DFT results

GeSn3Si2N8 (space group Pm)
functional: GLLB-SC
theoretical electronic band gap: 2.81 eV

WMoIrCo2Cu3 (space group Pm)
functional: DFT (PBEsol)
E_f: 0.13 eV atom⁻¹

rhombohedral GaIn4As2Sb3(11-20) (space group R3m, no. 160), film thickness 6.8 Å
functional: DFT (PBE)
conduction band minimum below the vacuum level: 4.34 eV

trigonal ZnMg3Ge2O8 (space group P-3m1, no. 164)
functional: rigid-ion Morse (force field)
cell volume per atom: 11.3 Å3/atom